Computed values

Within HSE06, BaLa5O8 (space group I-4) is found to have a N(E) within ~0.4 eV of EF of 0.267 states/eV per atom.
Within SCAN+rVV10, C7H7BrN2S (space group P-1, triclinic) (under 2 GPa) is found to have a calculated band-gap energy of 3.48 eV.